Compound  Symmetry  System  Theory  Result
CsSc₄SnO₂Te₂  #38  -  DFT-r2SCAN  volume 26 Å³ per atom
MgMo3Te4  P-1  neutral Te vacancy  DFT-r2SCAN  change of the net moment by a vacancy 0.00 μB
La2CuRhO6  P21/c  neutral Cu vacancy, Cu-rich  DFT-r2SCAN  formation energy 2.0 eV
Na₃BiO₄ (sodium bismuth oxide)  #13  neutral oxygen vacancy (V_O), under oxygen-rich conditions  r²SCAN+rVV10  formation energy 2.2 eV
Pd₅B (palladium boride)  #14  (111̄) slab  DFT-r2SCAN  adsorption energy of whole CO2 in r2SCAN -0.33 eV
Zr3PS4  R-3m  -  DFT-r2SCAN  volume 23 Å³ per atom
Ti₁₂Co₁₄Al₃₃ intermetallic  #160  -  DFT-r2SCAN  shear modulus 103 GPa; Young's modulus 250 GPa
ZrWC2  P63/mmc  (10-11) surface  DFT-r2SCAN  surface energy 2.8 J/m²
NiSc8In22TcS48  R3  -  DFT-r2SCAN  formation energy -1.1 eV per atom
ZrZn₂Al intermetallic  #123  (211) slab  DFT-PBEsol  surface energy 2.0 J/m²
CuNb₄Se₈ (copper niobium selenide)  #12  -  r²SCAN+rVV10  formation energy -0.9 eV per atom
M'-DyTaO₄  -  (010) slab, on: cation  DFT-r2SCAN  adsorption energy of H2O on a metal or metalloid ion -1.04 eV; adsorption energy of NH3 on a metal or metalloid ion -0.99 eV; adsorption energy of H2O on a metal or metalloid ion less that of NH3 -0.05 eV
SrAl₂Si₄S₁₂  #124  -  r²SCAN+rVV10  shear modulus 17 GPa; Young's modulus 40 GPa
ScZr₂Ti₂N₄ (scandium zirconium titanium nitride)  #12  -  DFT-r2SCAN  volume 12 Å³ per atom
Al2Te2Se  Cmc21  -  r²SCAN+rVV10  formation energy -0.7 eV per atom
BaSr₂IF₅  #129  -  DFT-r2SCAN  formation energy -3.8 eV per atom